First-principles data

crystal  space group  method  atomic volume [Å³/atom]
Y3BiO  Pm-3m  AM05  21.5